Calculated properties

- β-Si3N4(0001) (6.0 OH/nm², 6.0 NH/nm²) after Br substitution of 6.0 OH/nm², reaction OH(surface) + 1/2 Br2(g) → Br(surface) + 1/2 O2(g) + 1/2 H2(g), 1.50 nm² cell: RPBE//r2SCAN+rVV10 (remark: not checked against measurements; the starting surface has a lower form) average ΔE of reaction over the coverage range from zero to the present coverage 2.25 eV
- orthorhombic germanium monoselenide, interstitial Mn atom: r2SCAN+rVV10 with HSE06 band edges (remark: a lower state may be missing; less sure for a partly filled d or f shell) (2+/0) charge transition level above the VBM 0.72 eV, (2+/0) charge transition level below the CBM 0.64 eV
- OH-terminated amorphous HfO2 (6.7 OH nm⁻²), N atom (bonded to 2 C and Si, and to Hf of the surface) of intact adsorbed SiH2(NMe2)2, coverage 0.84 per nm²: HSE06 ΔSCF on r2SCAN+rVV10 geometries (remark: its lab check passed, but had no case like this; one small patch, and a learned potential made the glass) binding energy Eb of the nitrogen 1s level with respect to the vacuum level of the surface without adsorbates (calibrated to one measured line) 403.61 eV
- single adatom of Co on the Ir(111) substrate capped with one pseudomorphic Cu layer: r2SCAN+rVV10 (remark: the added element's arrangement is assumed) dTS(ad–Cu), shortest, lowest-barrier hop 2.30 Å, saddle-point height over the outermost atom of the clean surface, lowest-energy hopping path 1.68 Å, Bader charge at the saddle point of the lowest-barrier hop 0.16 e, Hirshfeld spin moment (absolute value) of the diffusing adatom at the top of the lowest hopping barrier 2.16 μ_B
- gallium zinc oxide (amorphous, 1 Ga per 1 Zn), H atom (of a hydroxyl; nearest O at 1.028 and 1.54 Å; its O has Zn at 1.99 Å (which has 4 O), Zn at 2.01 Å (4 O), Zn at 2.04 Å (4 O)) at interstitial H (charge -1; as a hydroxyl; nearest metals Zn at 2.2 Å, Zn at 2.3 Å, Zn at 2.4 Å, Zn at 2.5 Å and Zn at 2.8 Å): LAK on r2SCAN geometries (remark: such values missed their lab check, which had only other elements; a learned potential made the glass; metals trap two of the electrons; includes a lasting rearrangement of the glass) C_Q (e²qQ/h) of ²H 0.133 MHz, η (EFG) 0.10
- Si32P4O74 supercell representing PSG with Si/P = 8, reaction Si-O + H2S → Si-SH + H-O of one molecule with one Si-O bond, at one 1.63 Å bond picked for a low product, with the attacked Si bonded to 4 O, and the leaving O to 2 Si at an angle of 137° to the bond: PBE0-D3(BJ) on r2SCAN+rVV10 geometries (remark: the glass is a bond-switching model) computed band gap at Γ of the host cell before the molecule is added 7.93 eV, computed Eg(Γ) of the cell in the reactant complex 6.32 eV, computed Γ-point band gap of the cell at the transition state 6.35 eV, computed zone-centre energy gap of the cell at the product geometry 6.53 eV
- cluster of 5 Co atoms on the bare monoclinic ZrO2(-111) surface, lowest flat-lying form: r2SCAN+rVV10 (remark: the flat form isn't level) smallest Co-Co separation within the cluster 2.24 Å, d_min(O_surf) 1.90 Å, Q_Bader of the cluster 0.51 e, μ_spin(cluster), Hirshfeld 11.0 μ_B, cluster–substrate binding energy excluding the relaxation of the detached cluster (positive = bound) 6.32 eV
- aluminum nitride, defect pair of substitutional Ca on the Al site and substitutional Ca on the Al site, charge +1, spin 3/2, about C1 symmetry, nucleus: Ca with 5 N at 2.17 to 2.89 Å, part of the defect, 2.22 Å from the atom with the most spin: HSE06 (remark: the ground state is unsure; the isotropic part lacks core polarization) isotropic hyperfine coupling constant a_iso of ⁴³Ca -11.5 MHz, anisotropic ⁴³Ca hyperfine constant b (A∥ = a + 2b) -2.39 MHz
- indium zinc oxide (amorphous, 1 In per 3 Zn), O atom (bonded to 3 In and 2 Zn; to 3 In and 1 Zn without the defect; 3.08 Å from the defect) at interstitial H (charge -1; as a hydroxyl; nearest metals In at 2.6 Å, Zn at 2.7 Å, In at 2.7 Å, Zn at 2.9 Å and Zn at 2.9 Å): r²SCAN (remark: such values missed their lab check; a learned potential made the glass; it may ionize in a larger cell; metals trap two of the electrons, and in HSE06 such forms are almost never as stable as charge +1; includes a lasting rearrangement of the glass; the sign means little, as η is near 1) C_Q(¹⁷O) -1.40 MHz, η (EFG) 0.96
- otherwise bare Ge(001)-(2×1), reaction GeH3* → GeH2* + H* (decomposition of an adsorbed fragment; the group's H moves to a surface Ge atom that is three or more bonds from its site) at the two atoms of one dimer (Ge-GeH3 and Ge-H), 2.56 nm² cell: HSE06-D3(BJ)//r2SCAN+rVV10 (remark: not checked against measurements) energy of reaction 0.58 eV, reaction energy to the product, at the best site found -0.35 eV
- F/Si(100)-(2×1) with F-Si-Si-F dimers, etch step (*Si)2(*SiF)SiF + Cl2(g) → (*Si)2SiClF + *SiClF (Cl2 breaking the Si-Si dimer bond), 1.18 nm² cell: transition-state theory on rev-vdW-DF2//r2SCAN+rVV10 (remark: r2SCAN+rVV10 missed its lab check on barriers; a lower path may exist; for an etchant aimed at that atom, though a free one may go elsewhere) log10 reaction rate (s⁻¹ per free site, from gas, 1 Torr, 25 °C) 0.7, log10 reaction rate (s⁻¹ per free site, from gas, 1 Torr, 250 °C) 1.5, log10 reaction rate (s⁻¹ per free site, from gas, 1 Torr, 600 °C) 2.0, log10 k (k in s⁻¹, reaction from the adsorbed state, 25 °C) 7.6, log10 k (k in s⁻¹, reaction from the adsorbed state, 250 °C) 9.4
- interstitial oxygen near the interface between amorphous HfO2 and monolayer MoS2, 0.1 Å into the monolayer MoS2 from interface 2, bonded to 3 Hf at charge +2, bonded to 3 Hf at charge -2: HSE06+D3(BJ) (remark: one site in one model; includes a wider rearrangement of the stack; the defect moves or rebonds away from this site; its depth differs with its charge; this method missed its lab check) thermodynamic charge transition level ε(0/-2) relative to the valence band maximum of monolayer MoS2 1.95 eV, (0/-2) CTL below the CBM of monolayer MoS2 0.17 eV, Et − Ev (0/-2), a-HfO2 2.85 eV, (0/-2) charge transition level below the CBM of amorphous HfO2 2.70 eV
- amorphous In-Ga-Zn oxide (In:Ga:Zn = 2:3:1), O atom (bonded to 1 In and 3 Ga; 3.00 Å from the defect) at an O vacancy with one H 5.5 Å away (charge +1; as H on metal; the missing O was bonded to 1 In and 2 Ga; the metals nearest to the vacant site are Ga at 1.8 Å, Ga at 2.1 Å, In at 2.3 Å, Ga at 2.8 Å and Ga at 3.3 Å): LAK on r2SCAN geometries (remark: such values missed their lab check; a learned potential made the glass) C_Q(¹⁷O) 2.62 MHz
- a regular Hf-O bond near the interface of orthorhombic HfO2(100) on amorphous SiO2, 0.6 Å into the orthorhombic HfO2 from interface 1, total charge 0, reaction: Hf-O + H2O → Hf-OH + H-O: HSE06 (remark: one path at one site in one model; a route with other bond changes is lower; not checked against measurements) ΔETS vs. neutral site + H2O(g) 0.50 eV
- [AuBr(H2O)] dissolved in water, linear, singlet: ωB97M-V/SMD//B3LYP-D4 with no outer waters IAO charge on Au 0.44 e, intrinsic atomic orbital (IAO) partial charge of the Br ligand -0.60 e, q_IAO(H2O ligand) 0.16 e, highest IAO charge on any H atom 0.449 e
- zinc-blende InP in F-43m, Si on In's site next to a vacancy of P, in its lowest form at each charge: r²SCAN P_min (q = 0), lowest principal value of the elastic dipole tensor Pij (P > 0 for expansion) -19.9 eV, middle principal value of the elastic dipole tensor Pij at q = 0 (positive = expands the crystal) -13.1 eV, largest principal value of the elastic dipole tensor in charge state 0 (positive for lattice expansion) -1.6 eV
- Al(CH3)2 adsorbed on Al-terminated RuAl(100) precovered with 3.1 (Cp) per nm², 1.61 nm² cell: rev-vdW-DF2 (remark: this method missed its lab check on clean surfaces; an adsorbed state may be short-lived; the clean surface's cell may differ in width; it binds differently on the clean surface) ΔΔE_ads vs. clean surface (positive = weaker binding) 0.19 eV
- h-BN in P63/mmc, B on N's site next to Si on B's site, at the measured lattice, charge 0, spin 1/2, about Cs symmetry, nucleus: B with 2 B at 1.61 Å and 1 Si at 1.76 Å, part of the defect and with the most spin: DD-PBE0 on HSE06 geometries isotropic ¹¹B hyperfine coupling constant 241 MHz, b(¹¹B) (A∥ = a + 2b) 23.1 MHz, ¹¹B quadrupolar coupling constant CQ 3.37 MHz, spin-up minus spin-down electron count in the atom's Voronoi cell 0.486 electrons
- T-phase (P42/nmc) ZrO2 (101) film with 6 layers of metal ions and vacuum on both sides, indexed on a 3.6 × 3.6 × 5.2 Å cell, with 2 H2O taken up on each face, doped with 1 Al for Zr and 1 interstitial H per 45 Å² cell, dopants in the second cation layer: LDA on r2SCAN+rVV10 geometries (remark: not checked against measurements; sensitive to the arrangement of H) vacuum-level step change ΔΔE_vac (doped minus undoped, dopant side minus opposite side) -0.12 eV
- oxidative addition reaction W(CO)5 + PH3 → WH(PH2)(CO)5 in the gas phase: r2SCAN-D4 on a saddle from the learned potential OrbMol-v2 (remark: not checked against measurements; DFT didn't confirm this saddle) ΔEel(separated reactants → TS) for step 2 of 2 on the singlet potential energy surface -16.7 kJ mol⁻¹
- amorphous In-Ga-Zn oxide (In:Ga:Zn = 1:4:1), Ga atom (bonded to 5 O at 1.82 to 2.27 Å), defect-free, quenched sample 4: r²SCAN (remark: such values missed their lab check; a learned potential made the glass) ⁷¹Ga QCC (C_Q) -20.4 MHz, η (EFG) 0.64
- tetragonal N2TaTi in I4_1/amd, F diffusing interstitially: PBEsol on rescaled r2SCAN geometries (remark: not checked against measurements; the real crystal is probably full of vacancies, unlike this ideal one) migration energy for three-dimensional diffusion excluding zero-point energy 0.88 eV, 3D diffusion barrier with r2SCAN zero-point correction 0.87 eV
- nitrogen dangling bond with three Ga neighbours plus an added F atom, near the interface of SiO2 grown on the polar faces of GaN, 1.1 Å into the GaN from interface 2, the N face, (000-1), of GaN against SiO2: HSE06 (remark: one site in one model; a metastable level; a lower structure may be missing; a nearby site is lower; a lower state of another sort isn't counted; the carrier is trapped on other atoms nearby; this method missed its lab check) E(+1/0) − EV, with EV of GaN 0.36 eV
- reaction Ru(CH2CHCHCH2)(PhEt)* → Ru(CH2CHCHCH2)* + PhEt* on Ru(0001) precovered with 5.0 O per nm², 1.59 nm² cell, PhEt: ethylbenzene: harmonic transition-state theory on RPBE//rev-vdW-DF2 (remark: may be too fast, as any rise to the separated fragments isn't counted) base-10 logarithm of the reaction probability per incident gas molecule at 300 °C, if not blocked by the layer -11.5
- a 6-atom Nb cluster on bare TiC(100), lowest form found, unreacted with the surface: PBEsol (remark: the same calculation in r2SCAN+rVV10 missed its lab check) per-atom dissociation energy of the supported cluster into isolated adatoms 1.19 eV, energy to remove one atom from the cluster as an isolated adatom 1.87 eV, energy per atom relative to the bulk metal 1.08 eV, energy to split into supported clusters of 4 and 2 atoms 1.84 eV
- hydrogenated amorphous silicon carbonitride (SiCN:H) with 21% H (modelled as Si46N32C26H28), one CH4 molecule, at one cell's bottleneck, in a ring of 10 Si, 6 C and 4 N atoms, centred 1.82 Å from the nearest atom of the undisturbed glass, closest contact H to H 1.73 Å, at the transition state: r2SCAN+rVV10 (remark: the glass is a bond-switching model; for the intact gas, which may also react with the glass) ω_harm of the guest (7th highest mode, fixed host) 1340 cm-1, ω_harm of the guest (8th highest mode, fixed host) 1340 cm-1, ω_harm of the guest (9th highest mode, fixed host) 1330 cm-1, ω_harm of the guest (10th highest mode, fixed host) 590 cm-1, ω_harm of the guest (11th highest mode, fixed host) 400 cm-1, ω_harm of the guest (12th highest mode, fixed host) 340 cm-1
- amorphous oxide with a metal composition of In:Ga:Zn = 5:1:6, O atom (bonded to 1 In, 1 Ga and 2 Zn; 1.89 Å from the defect) at an O vacancy (charge 0; the missing O was bonded to 2 In and 2 Zn; nearest metals In at 1.8 Å, In at 1.9 Å, Zn at 2.0 Å, Zn at 2.6 Å and Ga at 3.7 Å): HSE06 on r2SCAN geometries (remark: such values missed their lab check; a learned potential made the glass) C_Q(¹⁷O) 1.73 MHz
- initially bare hexagonal La2O3(0001) after adsorption of 0.8 HF per nm², 1.20 nm² cell: r2SCAN+rVV10 (remark: a rebuilt layer, which a real surface needn't reach) number of cleaved back bonds in the supercell 3
- zircon (ZrSiO4), substitutional Al on the Si site, charge 0, spin 1/2, about Cs symmetry, nucleus: Si with 4 O at 1.62 to 1.63 Å, 3.55 Å from the atom with the most spin, mean of 2 alike: DD-PBE0 on HSE06 geometries (remark: a lower, rearranged state exists; the isotropic part lacks core polarization) Si-29 contact hyperfine constant 1.05 MHz, anisotropic ²⁹Si hyperfine constant b (A∥ = a + 2b) -0.32 MHz
- the reaction Ti(CH2)(CH3)* → Ti(CH3)* + CH2* on Si/Ti-terminated C54-TiSi2(131) (axes a < b < c): harmonic transition-state theory on r2SCAN+rVV10//rev-vdW-DF2 (remark: the same calculation in rev-vdW-DF2 missed its lab check on barriers; the saddle has no imaginary mode on a rigid slab) base-10 logarithm of the forward reaction rate constant in s⁻¹ at 200 °C 4.4, base-10 logarithm of the forward reaction rate constant in s⁻¹ at 300 °C 5.7, base-10 logarithm of the forward reaction rate constant in s⁻¹ at 400 °C 6.7, log10 of the reverse reaction rate per site in s⁻¹ at unit coverages and 300 °C 9.1
- hydroxylated wz-ZnO(0001) (5.6 μ-OH nm⁻²), surface O atom (bonded to H and 3 Zn; 0.1 Å above the adsorbate-free surface's top heavy atom) beside intact adsorbed iPrOH, coverage 0.92 per nm²: r2SCAN ΔSCF on r2SCAN+rVV10 geometries (remark: the slab has an unscreened polarization field; the slab's own field lowers the top's lines by roughly 0.2 eV against the substrate's; at best metastable, as a reacted form is lower; a bond of the surface opens) binding energy Eb of the oxygen 1s level with respect to the vacuum level of the surface without adsorbates (calibrated to one measured line) 534.45 eV, O 1s binding energy shift relative to the substrate peak 1.18 eV, O 1s XPS shift due to initial-state effects, measured from the substrate's own peak 0.14 eV
- amorphous In-Ga oxide (In:Ga = 1:2), O atom (bonded to 3 In and 1 Ga; 2.80 Å from the defect) at an O vacancy (charge 0; the missing O was bonded to 2 Ga; nearest metals Ga at 1.6 Å, Ga at 1.7 Å, Ga at 2.6 Å, In at 3.3 Å and In at 3.5 Å): LAK on r2SCAN geometries (remark: such values missed their lab check; a learned potential made the glass) C_Q(¹⁷O) 3.15 MHz